First-principles data

Within DFT (PBEsol), Ni7Pt (space group P-6m2) (uniaxial [11-20] strain of +0.5%) is found to have an atomic volume of 11.1 Å³ per atom.